zinc-blende GaP (F-43m), vacancy of Ga next to interstitial H, in its lowest form at each charge by HSE (remark: it may have changed its form; not checked against measurements) -> transition level above the valence band top at -2% biaxial strain in the (001) plane in the most favourable orientation (0/-1) 0.340 eV
diamond cubic Si, chlorine-arsenic pair (Clᵢ–As_Si), in its lowest form at each charge by HSE (remark: the pair may not be bound; it may have changed its form) -> transition level above the valence band top at -2% biaxial strain in the (001) plane in the most favourable orientation (+2/0) 0.318 eV